Simulation summary

the transition state for diffusion of N into the Al-terminated θ-CuAl2(001) surface (9.6 nitrogen adatoms per square nanometer (7 per cell), all left on the surface but the most weakly bound, which is between its best surface site and its best buried site no deeper than 2.15 Å) was studied in rev-vdW-DF2 (remark: the layer reconstructs the surface, and other reconstructions may be lower; a whole plane shifted sideways, so it may depend on the slab's size), where its maximum displacement of a substrate atom due to all N atoms in the supercell equals 1.78 Å and its host deformation energy E_def (per cell, all N atoms combined) equals 3.42 eV.
the transition state for O diffusion into Si-terminated Mo3Si(110) (4.4 oxygen adatoms per square nanometer (3 per cell), all left on the surface but the most weakly bound, which is between its best surface site and its best buried site no deeper than 2.15 Å) was studied in rev-vdW-DF2 (remark: the saddle leads to a state with a displaced host atom), where its maximum displacement of a substrate atom due to all O atoms in the supercell equals 1.49 Å and its host deformation energy E_def (per cell, all O atoms combined) equals 3.13 eV.
Within rev-vdW-DF2, subsurface nitrogen occupying an interstitial position in Ru(0001) (most stable subsurface site at depths of 2.15 to 4.3 Å, 1.7 N per nm²) is found to have a maximum displacement of the host atoms of 0.14 Å and an energy cost of distorting the host lattice of 0.91 eV.
Within rev-vdW-DF2, P* on Ni/Si-terminated NiSi(010) (axes b < a < c, 1.7 P atoms/nm², most stable site) is found to have a maximum displacement of the host atoms of 0.17 Å and an energy cost of distorting the host lattice of 0.13 eV.
Within rev-vdW-DF2, the N adatom on Cu(100) (N at its most stable site, 1.7 atoms/nm²) is found to have a maximum displacement of the host atoms of 0.13 Å and an energy cost of distorting the host lattice of 0.12 eV.
S at a subsurface interstitial site of Si-terminated C54-TiSi2(111) (axes a < b < c, 1.5 S atoms/nm², most stable site up to 2.15 Å deep) was studied in rev-vdW-DF2 (remark: the clean surface is partly reconstructed; a host atom moved far off its site; metastable, as a structure with a displaced host atom lies lower), where its maximum displacement of the host atoms equals 1.32 Å and its energy cost of distorting the host lattice equals 2.92 eV.
Within rev-vdW-DF2, subsurface fluorine occupying an interstitial position in Al(111) (most stable subsurface site at depths of 2.15 to 4.3 Å, 2.0 F per nm²) is found to have a maximum displacement of the host atoms of 0.31 Å and an energy cost of distorting the host lattice of 0.64 eV.
the O adatom on Pd(111) (O at its most stable site, 1.7 atoms/nm²) was studied in rev-vdW-DF2, where its maximum displacement of the host atoms equals 0.07 Å and its energy cost of distorting the host lattice equals 0.10 eV.
subsurface interstitial C under the stepped Ir(211) surface (1.4 C atoms/nm², most stable site up to 2.15 Å deep) was studied in rev-vdW-DF2, where its maximum displacement of the host atoms equals 0.94 Å and its energy cost of distorting the host lattice equals 1.83 eV.
Within rev-vdW-DF2, the H in-diffusion saddle point for the mixed Co–Si termination of CoSi2(110) (between the most favorable on-surface site and the most favorable site in the first 2.15 Å below the surface, 1.2 H atoms/nm²) is found to have a maximum displacement of the host atoms of 0.39 Å and an energy cost of distorting the host lattice of 0.28 eV.
subsurface interstitial H under the Mo(110) surface (the most weakly bound atom of an adsorbed layer of 10.7 H atoms/nm² (6 per cell), with the others left on the surface, most stable site up to 2.15 Å deep) was studied in rev-vdW-DF2, where its maximum displacement of a substrate atom due to all H atoms in the supercell equals 0.18 Å and its host deformation energy E_def (per cell, all H atoms combined) equals 0.45 eV.
Within rev-vdW-DF2, subsurface hydrogen occupying an interstitial position in Pt(111) (14.8 H/nm² adlayer (7 per cell), weakest-bound atom placed in its most stable position at most 2.15 Å beneath the surface, all others adsorbed) is found to have a maximum displacement of a substrate atom due to all H atoms in the supercell of 0.44 Å and a host deformation energy E_def (per cell, all H atoms combined) of 0.53 eV.
Within rev-vdW-DF2, subsurface H interstitial at the Si-terminated (112) surface of tetragonal MoSi2 (most stable subsurface site at depths of 2.15 to 4.3 Å, 1.2 H per nm²) is found to have a maximum displacement of the host atoms of 0.23 Å and an energy cost of distorting the host lattice of 0.35 eV.
subsurface interstitial P under the Al-terminated γ-TiAl(110) surface (indices of the four-atom cell, 1.5 P atoms/nm², most stable site up to 2.15 Å deep) was studied in rev-vdW-DF2, where its maximum displacement of the host atoms equals 0.69 Å and its energy cost of distorting the host lattice equals 2.06 eV.
Within rev-vdW-DF2, subsurface interstitial H under the Si-terminated IrSi(011) surface (axes b < a < c, the most weakly bound atom of an adsorbed layer of 10.2 H atoms/nm² (8 per cell), with the others left on the surface, most stable site up to 2.15 Å deep) is found to have a maximum displacement of a substrate atom due to all H atoms in the supercell of 0.30 Å and a host deformation energy E_def (per cell, all H atoms combined) of 0.95 eV.
a subsurface N interstitial in IrAl(110) (Al/Ir termination) (N in its lowest-energy position at depths up to 2.15 Å, 2.0 atoms nm⁻²) was studied in rev-vdW-DF2, where its maximum displacement of the host atoms equals 0.56 Å and its energy cost of distorting the host lattice equals 1.04 eV.
Within rev-vdW-DF2, subsurface interstitial B under the Rh(111) surface (1.8 B atoms/nm², most stable site 2.15 to 4.3 Å deep) is found to have a maximum displacement of the host atoms of 0.17 Å and an energy cost of distorting the host lattice of 0.80 eV.
the transition state for diffusion of B into the Ru/Si-terminated CsCl-type RuSi(110) surface (between the most favorable on-surface site and the most favorable site in the first 2.15 Å below the surface, 1.4 B atoms/nm²) was studied in rev-vdW-DF2, where its maximum displacement of the host atoms equals 1.20 Å and its energy cost of distorting the host lattice equals 1.61 eV.
subsurface interstitial H under the Al-terminated Al3Ta(110) surface (the most weakly bound atom of an adsorbed layer of 10.0 H atoms/nm² (7 per cell), with the others left on the surface, most stable site 2.15 to 5 Å deep) was studied in rev-vdW-DF2, where its maximum displacement of a substrate atom due to all H atoms in the supercell equals 0.20 Å and its host deformation energy E_def (per cell, all H atoms combined) equals 0.53 eV.
the F adatom on W(110) (weakest-bound of 3 F_ads per cell (5.3 nm⁻²), lowest-energy site, the rest coadsorbed) was studied in rev-vdW-DF2, where its maximum displacement of a substrate atom due to all F atoms in the supercell equals 0.11 Å and its host deformation energy E_def (per cell, all F atoms combined) equals 0.40 eV.
Within rev-vdW-DF2, the C in-diffusion saddle point for the mixed Al–Sc termination of Al3Sc(111) (1.1 C/nm², most stable subsurface site at depth ≤ 2.15 Å ↔ most stable site at depth 2.15–4.3 Å) is found to have a maximum displacement of the host atoms of 0.57 Å and an energy cost of distorting the host lattice of 0.87 eV.
Within rev-vdW-DF2, atomic O on the Si-terminated NiSi2(111) surface (2.0 O atoms/nm², most stable site) is found to have a maximum displacement of the host atoms of 0.16 Å and an energy cost of distorting the host lattice of 0.16 eV.
Within rev-vdW-DF2, the transition state for diffusion of O into the Si-terminated MnP-type RhSi(011) surface (axes b < a < c, 1.3 O atoms/nm², between its most stable site on the surface and that up to 2.15 Å deep) is found to have a maximum displacement of the host atoms of 0.54 Å and an energy cost of distorting the host lattice of 1.61 eV.
Within rev-vdW-DF2, subsurface interstitial C under the Nb(110) surface (1.6 C atoms/nm², most stable site 2.15 to 4.3 Å deep) is found to have a maximum displacement of the host atoms of 0.51 Å and an energy cost of distorting the host lattice of 1.05 eV.
subsurface interstitial B under the Ta(110) surface (1.6 B atoms/nm², most stable site up to 2.15 Å deep) was studied in rev-vdW-DF2, where its maximum displacement of the host atoms equals 0.73 Å and its energy cost of distorting the host lattice equals 1.39 eV.
Within rev-vdW-DF2, subsurface interstitial H under the Al/Ni-terminated NiAl(110) surface (the most weakly bound atom of an adsorbed layer of 10.0 H atoms/nm² (7 per cell), with the others left on the surface, most stable site up to 2.15 Å deep) is found to have a maximum displacement of a substrate atom due to all H atoms in the supercell of 0.21 Å and a host deformation energy E_def (per cell, all H atoms combined) of 0.72 eV.